Computed values

Within DFT-HSE06, thortveitite-type cadmium pyroarsenate is found to have a calculated energy gap of 3.69 eV.
Cs2Ca2InCl7 (I4/mmm) was studied in DFT-HSE06, where its calculated energy gap equals 5.29 eV.
Within DFT-r2SCAN, Y8NiIn3 (P63mc) is found to have a calculated energy gap of 0.00 eV.
Within r²SCAN+U+rVV10, Cu2I2O4Sr3 (I4/mmm) is found to have a calculated energy gap of 0.80 eV.